Computed values

According to rev-vdW-DF2, a Sb-for-Sn substitution (3-fold site) in Sn2SiS4 (P2_1/c, monoclinic) (1 of 8 replaced) has a lattice constant b of 8.249 Å, a lattice constant c of 11.22 Å and a mean distance from the doped site to its 3 nearest neighbours of 2.699 Å.
According to PBE, Au substituting for Pt in Na2Pt (Cmcm) (under +1.5% of biaxial strain in the (10-10) plane, 1 in 8) (remark: doubtful) has a lattice constant b of 8.566 Å.
According to PBE, a Bi-for-Cd substitution (site 2 of 2) in CdTe (C2, monoclinic) ((10-10)-oriented, in-plane biaxial strain of -1.5%, 1 of 12 sites doped) has a lattice constant b of 4.535 Å, a lattice constant c of 10.28 Å and a mean distance from the doped site to its 4 nearest neighbours of 3.136 Å.
At the PBEsol level, a two-dimensional (2D) nanosheet of GeS (remark: doubtful) shows a lattice constant b of 3.984 Å.